At the r²SCAN level, Zr in Al at 600 K shows a minimum segregation energy of -0.743 eV and a volume change per solute atom of 9.44 Å^3.